Simulation summary

## northupite (Na3Mg(CO3)2Cl)
r2SCAN meta-GGA results
theoretical E_g: 4.89 eV